With DD-RSH-CAM, with the vacuum from r2SCAN, we obtain for the (001) Cl1 O1 Tl1 surface in Pmmn, #59 (against: water) an ionisation energy by DD-RSH-CAM of 9.23 eV and an electron affinity by DD-RSH-CAM of 6.26 eV.
With DD-RSH-CAM, with the vacuum from r2SCAN, we obtain for the (0001) N2 Se1 Zr2 surface in P-3m1, #164 (against: water) an ionisation energy by DD-RSH-CAM of 5.53 eV and an electron affinity by DD-RSH-CAM of 4.35 eV.
With DD-RSH-CAM, with the vacuum from r2SCAN, we obtain for the (110) chalcopyrite AgAlTe2 surface an ionisation energy by DD-RSH-CAM of 5.84 eV and an electron affinity by DD-RSH-CAM of 3.29 eV.